| formula | system | theory | remark | thermochemical threshold at 0 K [eV] |
|---|---|---|---|---|
| gas-phase dissociative electron attachment e⁻ + EtNH2 → NH2CH2CH2 + H⁻ | parent molecule: ethylamine | B2GP-PLYP-D3(BJ)//ωB97X-D3(BJ) | not checked against measurements | 3.71 |
| formation of the SeF3⁺/O⁻ ion pair in electron collisions with free SeOF3 molecules | - | ωB97M-V//ωB97X-D3(BJ) | not checked against measurements | 9.89 |
| gas-phase dissociative electron attachment e⁻ + SeH(OMe) → Se(OMe)⁻ + H | - | CCSD(T)//ωB97X-D3(BJ) | not checked against measurements | 1.12 |
| S atom elimination from WOS upon gas-phase electron capture to leave the WO⁻ anion | - | r²SCAN-D4//ωB97X-D3(BJ) | not checked against measurements; a ground state's spin is unsure | 4.24 |
| gas-phase ion-pair formation e⁻ + Sr(allyl)2 → Sr(allyl)⁺ + allyl⁻ + e⁻ | - | B2GP-PLYP-D3(BJ)//ωB97X-D3(BJ) | not checked against measurements | 6.94 |
| the gas-phase ion-pair formation e⁻ + SiF3(OAc) → SiF2(OAc)⁺ + F⁻ + e⁻ | - | r²SCAN-D4//ωB97X-D3(BJ) | not checked against measurements | 10.07 |
| gas-phase ion-pair formation e⁻ + AsH(NHMe)2 → AsH(NHMe)⁻ + NHMe⁺ (rearranged) + e⁻ | - | r²SCAN-D4//ωB97X-D3(BJ) | not checked against measurements | 7.76 |
| formation of the CoI2⁺/O⁻ ion pair in electron collisions with free CoOI2 molecules | - | CCSD(T)//ωB97X-D3(BJ) | not checked against measurements; a ground state's spin is unsure | 10.00 |
| gas-phase dissociative electron attachment e⁻ + TaCl4(SMe) → TaCl3(SMe) + Cl⁻ | - | B2GP-PLYP-D3(BJ)//ωB97X-D3(BJ) | not checked against measurements | 0.23 |
| H atom elimination from SiHCl upon gas-phase electron capture to leave the SiCl⁻ anion | - | ωB97M-V//ωB97X-D3(BJ) | not checked against measurements | 2.03 |
| gas-phase DEA reaction CuHCl + e⁻ → CuCl + H⁻ | - | B2GP-PLYP-D3(BJ)//ωB97X-D3(BJ) | not checked against measurements | 0.32 |
| formation of the WF2⁺/S⁻ ion pair in electron collisions with free WSF2 molecules | - | ωB97M-V//ωB97X-D3(BJ) | not checked against measurements | 11.73 |
| gas-phase dissociative electron attachment e⁻ + GeMe3(SMe) → GeMe3⁻ + SMe | - | PBE0-D3(BJ)//ωB97X-D3(BJ) | not checked against measurements | 2.22 |
| H atom elimination from CHF2CHF upon gas-phase electron capture to leave the CHF2CF⁻ anion | parent molecule: 1,2,2-trifluoroethyl radical | B2GP-PLYP-D3(BJ)//ωB97X-D3(BJ) | not checked against measurements | 2.60 |
| dissociative ionization of gaseous W(OH)4 to W(OH)3⁺ + OH + 2e⁻ by electron impact | - | B2GP-PLYP-D3(BJ)//ωB97X-D3(BJ) | not checked against measurements | 10.68 |
| gas-phase dissociative ionization e⁻ + Mo(NtBu)Me2 → Mo(NtBu)Me + CH3⁺ + 2 e⁻ | - | ωB97M-V//ωB97X-D3(BJ) | not checked against measurements | 12.40 |
| the gas-phase dissociative electron attachment e⁻ + ZrCl3I → ZrCl3⁻ + I | - | CCSD(T)//ωB97X-D3(BJ) | not checked against measurements; a ground state's spin is unsure | 1.91 |
| gas-phase dissociative electron attachment e⁻ + Al(C5Me5)Me2 → Al(C5Me5)Me + CH3⁻ | - | B2GP-PLYP-D3(BJ)//ωB97X-D3(BJ) | not checked against measurements | 3.27 |
| gas-phase ion-pair formation e⁻ + AlEtCl → AlCl⁻ + C2H5⁺ + e⁻ | - | r²SCAN-D4//ωB97X-D3(BJ) | not checked against measurements | 9.30 |
| gas-phase dissociative ionization e⁻ + AlBr3(NHMe2) → AlBr2(NHMe2) + Br⁺ + 2 e⁻ | - | CCSD(T)//ωB97X-D3(BJ) | not checked against measurements | 16.29 |
| the gas-phase dissociative electron attachment e⁻ + TeH(OMe) → Te(OMe)⁻ + H | - | r²SCAN-D4//ωB97X-D3(BJ) | not checked against measurements | 0.74 |
| gas-phase dissociative ionization e⁻ + PCl2(NHMe) → PCl(NHMe) + Cl⁺ + 2 e⁻ | - | PBE0-D3(BJ)//ωB97X-D3(BJ) | not checked against measurements | 16.46 |
| e + C2F3Cl → F + CF2CCl+ + 2e (dissociative ionization, gas phase) | parent molecule: chlorotrifluoroethylene | r²SCAN-D4//ωB97X-D3(BJ) | a ground state's spin is unsure | 14.38 |
| gas-phase DEA reaction CrOBr + e⁻ → CrBr + O⁻ | - | r²SCAN-D4//ωB97X-D3(BJ) | not checked against measurements | 3.70 |
| e + SiHClBrI → Cl + SiHBrI+ + 2e (dissociative ionization, gas phase) | - | CCSD(T)//ωB97X-D3(BJ) | not checked against measurements | 11.99 |
| gas-phase dissociative ionization e⁻ + Si(vinyl)Cl2 → SiCl2 + C2H3⁺ + 2 e⁻ | - | CCSD(T)//ωB97X-D3(BJ) | not checked against measurements | 10.97 |
| dissociative ionization of gaseous CH2FCH2 into CH2FCH + H⁺ + 2 e⁻ by electron impact | parent molecule: 2-fluoroethyl radical | r²SCAN-D4//ωB97X-D3(BJ) | not checked against measurements; a ground state's spin is unsure | 18.12 |
| gas-phase ion-pair formation e⁻ + tBuSH → tBu⁺ + SH⁻ + e⁻ | parent molecule: tert-butanethiol | r²SCAN-D4//ωB97X-D3(BJ) | not checked against measurements | 7.32 |
| gas-phase dissociative ionization e⁻ + WOF4(NHMe2) → WF4(NHMe2)⁺ + O + 2 e⁻ | - | r²SCAN-D4//ωB97X-D3(BJ) | not checked against measurements | 14.55 |
| gas-phase dissociative electron attachment e⁻ + GeHEt2 → GeEt2⁻ + H | - | B2GP-PLYP-D3(BJ)//ωB97X-D3(BJ) | not checked against measurements | 1.69 |
| gas-phase dissociative ionization e⁻ + Si(NMe2)2(OEt) → Si(NMe2)(OEt)⁺ + NMe2 + 2 e⁻ | - | PBE0-D3(BJ)//ωB97X-D3(BJ) | not checked against measurements | 9.71 |
| gas-phase dissociative electron attachment e⁻ + PhCOOH → Ph + HOCO⁻ | parent molecule: benzoic acid | CCSD(T)//ωB97X-D3(BJ) | not checked against measurements | 3.14 |